Relaxed structures from a DFT study of CH2C(O)CHCHCHCH adsorbed on Pt(111)

They can include metastable forms and reference structures, such as a clean host or a free molecule. Learned potentials proposed many of the starting structures, and made any amorphous part.

A slab (C6H6OPt76), relaxed in rev-vdW-DF2 with the first 38 atoms held:
89
Lattice="12.1874 0 0 -6.0937 10.5546 0 0 0 22.5" pbc="T T F"
Pt 0 0 6
Pt 4.811 0.555 6
Pt 9.622 1.111 6
Pt 2.245 1.667 6
Pt 7.056 2.222 6
Pt -0.321 2.777 6
Pt 4.49 3.333 6
Pt 9.301 3.889 6
Pt 1.924 4.444 6
Pt 6.735 5 6
Pt -0.641 5.555 6
Pt 4.169 6.111 6
Pt -3.207 6.666 6
Pt 1.604 7.222 6
Pt 6.414 7.777 6
Pt -0.962 8.333 6
Pt 3.849 8.888 6
Pt -3.528 9.444 6
Pt 1.283 9.999 6
Pt 3.207 0.37 8.283
Pt 8.018 0.926 8.283
Pt 0.641 1.481 8.283
Pt 5.452 2.037 8.283
Pt 10.263 2.592 8.283
Pt 2.886 3.148 8.283
Pt 7.697 3.703 8.283
Pt 0.321 4.259 8.283
Pt 5.132 4.814 8.283
Pt -2.245 5.37 8.283
Pt 2.566 5.925 8.283
Pt 7.377 6.481 8.283
Pt 0 7.036 8.283
Pt 4.811 7.592 8.283
Pt -2.566 8.147 8.283
Pt 2.245 8.703 8.283
Pt -5.132 9.258 8.283
Pt -0.321 9.814 8.283
Pt 4.49 10.369 8.283
Pt 1.627 0.153 10.529
Pt 6.411 0.734 10.514
Pt 11.241 1.275 10.524
Pt 3.859 1.838 10.528
Pt 8.677 2.402 10.534
Pt 1.29 2.943 10.531
Pt 3.518 4.624 10.532
Pt 5.455 9.046 10.517
Pt 2.891 10.162 10.517
Pt 6.103 3.542 10.567
Pt -1.272 4.083 10.612
Pt 8.342 5.174 10.584
Pt 0.94 5.727 10.6
Pt 5.765 6.281 10.561
Pt -1.59 6.837 10.582
Pt 3.167 7.382 10.569
Pt -4.146 7.923 10.572
Pt 0.634 8.496 10.553
Pt -1.901 9.588 10.577
Pt 4.809 0.584 12.838
Pt 9.666 1.026 12.814
Pt 2.263 1.628 12.839
Pt 7.016 2.196 12.797
Pt -0.266 2.651 12.836
Pt 4.481 3.321 12.828
Pt 9.291 3.716 12.846
Pt 1.965 4.38 12.827
Pt 4.125 6.11 12.841
Pt 6.409 7.789 12.811
Pt 3.87 8.864 12.829
Pt -3.505 9.446 12.844
Pt 1.322 10.054 12.79
Pt -6.061 10.501 12.828
Pt -3.157 6.668 12.887
Pt 6.684 5.03 12.957
Pt -0.617 5.384 12.974
Pt 1.599 7.276 12.956
Pt -0.943 8.413 12.957
C 0.18 7.659 14.457
C -2.777 6.13 14.899
C -0.139 6.318 14.941
O 8.872 3.803 14.986
C 8.426 5.011 15.018
C -1.381 5.621 15
C 6.984 5.23 15.059
H 0.601 8.369 15.184
H 6.661 6.228 15.378
H 6.429 4.408 15.523
H -1.316 4.639 15.478
H 0.684 5.821 15.472
H -3.017 7.045 15.459

A slab (C6H6OPt76), relaxed in rev-vdW-DF2 with the first 38 atoms held:
89
Lattice="12.1874 0 0 -6.0937 10.5546 0 0 0 22.5" pbc="T T F"
Pt 0 0 6
Pt 4.811 0.555 6
Pt 9.622 1.111 6
Pt 2.245 1.667 6
Pt 7.056 2.222 6
Pt -0.321 2.777 6
Pt 4.49 3.333 6
Pt 9.301 3.889 6
Pt 1.924 4.444 6
Pt 6.735 5 6
Pt -0.641 5.555 6
Pt 4.169 6.111 6
Pt -3.207 6.666 6
Pt 1.604 7.222 6
Pt 6.414 7.777 6
Pt -0.962 8.333 6
Pt 3.849 8.888 6
Pt -3.528 9.444 6
Pt 1.283 9.999 6
Pt 3.207 0.37 8.283
Pt 8.018 0.926 8.283
Pt 0.641 1.481 8.283
Pt 5.452 2.037 8.283
Pt 10.263 2.592 8.283
Pt 2.886 3.148 8.283
Pt 7.697 3.703 8.283
Pt 0.321 4.259 8.283
Pt 5.132 4.814 8.283
Pt -2.245 5.37 8.283
Pt 2.566 5.925 8.283
Pt 7.377 6.481 8.283
Pt 0 7.036 8.283
Pt 4.811 7.592 8.283
Pt -2.566 8.147 8.283
Pt 2.245 8.703 8.283
Pt -5.132 9.258 8.283
Pt -0.321 9.814 8.283
Pt 4.49 10.369 8.283
Pt 1.613 0.201 10.526
Pt 6.418 0.746 10.526
Pt 11.225 1.307 10.531
Pt 1.292 2.979 10.529
Pt 6.091 3.52 10.547
Pt 0.63 8.514 10.533
Pt 5.446 9.088 10.504
Pt -1.925 9.644 10.532
Pt 2.877 10.195 10.519
Pt 3.865 1.895 10.576
Pt 8.685 2.445 10.573
Pt -1.28 4.089 10.564
Pt 3.535 4.646 10.59
Pt 8.354 5.183 10.561
Pt 0.912 5.744 10.581
Pt 5.779 6.293 10.557
Pt -1.629 6.847 10.61
Pt 3.193 7.382 10.567
Pt -4.143 7.944 10.573
Pt 0.009 0.046 12.834
Pt 4.82 0.576 12.835
Pt 9.641 1.073 12.841
Pt 2.264 1.709 12.838
Pt 7.106 2.152 12.803
Pt -0.261 2.743 12.819
Pt 1.914 4.462 12.833
Pt 6.826 4.902 12.787
Pt 6.36 7.91 12.762
Pt -0.973 8.386 12.832
Pt 3.825 8.932 12.815
Pt -3.525 9.542 12.832
Pt 1.286 9.989 12.829
Pt 4.119 6.219 12.885
Pt 1.526 7.234 12.855
Pt 4.514 3.332 12.976
Pt 9.398 3.797 12.97
Pt -0.667 5.551 12.998
Pt -3.32 6.809 12.99
C -1.983 4.905 14.483
C 7.096 5.019 14.892
C -2.763 6.071 14.944
O 4.985 6.194 14.917
C 4.872 3.798 14.996
C 5.626 5.076 14.953
C 7.991 6.179 14.998
H 7.531 4.066 15.216
H -1.403 4.353 15.239
H 5.436 2.958 15.423
H 7.575 7.094 15.432
H 3.886 3.926 15.459
H -2.2 6.822 15.512

A slab (C6H6OPt76), relaxed in rev-vdW-DF2 with the first 38 atoms held:
89
Lattice="12.1874 0 0 -6.0937 10.5546 0 0 0 22.5" pbc="T T F"
Pt 0 0 6
Pt 4.811 0.555 6
Pt 9.622 1.111 6
Pt 2.245 1.667 6
Pt 7.056 2.222 6
Pt -0.321 2.777 6
Pt 4.49 3.333 6
Pt 9.301 3.889 6
Pt 1.924 4.444 6
Pt 6.735 5 6
Pt -0.641 5.555 6
Pt 4.169 6.111 6
Pt -3.207 6.666 6
Pt 1.604 7.222 6
Pt 6.414 7.777 6
Pt -0.962 8.333 6
Pt 3.849 8.888 6
Pt -3.528 9.444 6
Pt 1.283 9.999 6
Pt 3.207 0.37 8.283
Pt 8.018 0.926 8.283
Pt 0.641 1.481 8.283
Pt 5.452 2.037 8.283
Pt 10.263 2.592 8.283
Pt 2.886 3.148 8.283
Pt 7.697 3.703 8.283
Pt 0.321 4.259 8.283
Pt 5.132 4.814 8.283
Pt -2.245 5.37 8.283
Pt 2.566 5.925 8.283
Pt 7.377 6.481 8.283
Pt 0 7.036 8.283
Pt 4.811 7.592 8.283
Pt -2.566 8.147 8.283
Pt 2.245 8.703 8.283
Pt -5.132 9.258 8.283
Pt -0.321 9.814 8.283
Pt 4.49 10.369 8.283
Pt 1.596 0.194 10.521
Pt 6.415 0.746 10.512
Pt 11.221 1.304 10.534
Pt 3.836 1.873 10.523
Pt 8.673 2.429 10.549
Pt 1.258 2.978 10.53
Pt 6.098 3.541 10.549
Pt 3.52 4.643 10.532
Pt 5.459 9.064 10.523
Pt 2.901 10.185 10.521
Pt -1.305 4.099 10.59
Pt 8.347 5.199 10.579
Pt 0.929 5.75 10.576
Pt 5.791 6.282 10.574
Pt -1.619 6.876 10.588
Pt 3.193 7.394 10.572
Pt -4.154 7.951 10.588
Pt 0.654 8.502 10.567
Pt -1.918 9.635 10.551
Pt -0.014 0.033 12.836
Pt 4.785 0.656 12.818
Pt 9.63 1.098 12.837
Pt 2.222 1.711 12.828
Pt 7.035 2.193 12.791
Pt -0.335 2.775 12.84
Pt 4.481 3.363 12.834
Pt 1.94 4.425 12.81
Pt 4.218 6.114 12.846
Pt 6.374 7.845 12.839
Pt -0.962 8.525 12.84
Pt 3.855 8.902 12.83
Pt -3.577 9.562 12.836
Pt 1.329 10.044 12.788
Pt -0.671 5.549 12.893
Pt 9.301 3.851 12.954
Pt 6.756 4.975 12.958
Pt -3.23 6.822 12.96
Pt 1.667 7.183 12.955
C 8.163 4.559 14.463
C 8.491 5.902 14.944
C -1.057 6.089 14.897
C -2.453 6.594 14.998
C -0.075 7.213 15.002
O -0.522 8.421 14.969
C 1.367 6.995 15.053
H 7.755 3.845 15.193
H 1.69 6 15.382
H -0.815 5.181 15.467
H 7.672 6.406 15.474
H -2.518 7.583 15.465
H 1.917 7.821 15.517

A slab (C6H6OPt76), relaxed in rev-vdW-DF2 with the first 38 atoms held:
89
Lattice="12.1874 0 0 -6.0937 10.5546 0 0 0 22.5" pbc="T T F"
Pt 0 0 6
Pt 4.811 0.555 6
Pt 9.622 1.111 6
Pt 2.245 1.667 6
Pt 7.056 2.222 6
Pt -0.321 2.777 6
Pt 4.49 3.333 6
Pt 9.301 3.889 6
Pt 1.924 4.444 6
Pt 6.735 5 6
Pt -0.641 5.555 6
Pt 4.169 6.111 6
Pt -3.207 6.666 6
Pt 1.604 7.222 6
Pt 6.414 7.777 6
Pt -0.962 8.333 6
Pt 3.849 8.888 6
Pt -3.528 9.444 6
Pt 1.283 9.999 6
Pt 3.207 0.37 8.283
Pt 8.018 0.926 8.283
Pt 0.641 1.481 8.283
Pt 5.452 2.037 8.283
Pt 10.263 2.592 8.283
Pt 2.886 3.148 8.283
Pt 7.697 3.703 8.283
Pt 0.321 4.259 8.283
Pt 5.132 4.814 8.283
Pt -2.245 5.37 8.283
Pt 2.566 5.925 8.283
Pt 7.377 6.481 8.283
Pt 0 7.036 8.283
Pt 4.811 7.592 8.283
Pt -2.566 8.147 8.283
Pt 2.245 8.703 8.283
Pt -5.132 9.258 8.283
Pt -0.321 9.814 8.283
Pt 4.49 10.369 8.283
Pt 6.398 0.747 10.534
Pt 6.084 3.508 10.524
Pt 3.518 4.636 10.524
Pt 8.338 5.176 10.519
Pt 0.968 5.759 10.53
Pt 5.768 6.292 10.526
Pt -1.602 6.853 10.528
Pt -4.166 7.971 10.525
Pt 0.648 8.535 10.534
Pt 5.457 9.085 10.546
Pt -1.938 9.638 10.532
Pt 1.573 0.204 10.613
Pt 11.224 1.291 10.586
Pt 3.797 1.848 10.57
Pt 8.676 2.377 10.594
Pt 1.265 2.955 10.581
Pt -1.27 4.058 10.559
Pt 3.223 7.45 10.567
Pt 2.906 10.206 10.602
Pt 4.792 0.571 12.834
Pt 6.986 2.256 12.84
Pt 4.467 3.346 12.817
Pt 9.267 3.985 12.814
Pt 1.923 4.485 12.805
Pt 6.719 4.999 12.828
Pt -0.635 5.599 12.817
Pt 4.168 6.101 12.826
Pt -3.192 6.685 12.826
Pt 1.616 7.258 12.83
Pt 6.458 7.71 12.797
Pt -0.959 8.353 12.822
Pt -3.503 9.429 12.836
Pt 1.249 10.018 12.819
Pt -0.315 2.797 12.91
Pt 3.875 8.854 12.949
Pt 6.117 10.466 12.935
Pt 9.531 1.242 12.997
Pt 2.226 1.667 13.019
C 4.863 9.877 14.444
C 10.035 0.354 14.928
C -0.531 2.368 14.943
C 10.311 1.752 15.033
C 2.022 1.911 15.082
H 5.306 9.2 15.19
H 2.219 2.98 15.273
H -0.519 3.371 15.405
C 0.633 1.55 15.512
H 9.533 2.354 15.514
H 3.055 10.546 15.464
H 2.761 1.281 15.592
O 0.429 0.698 16.367
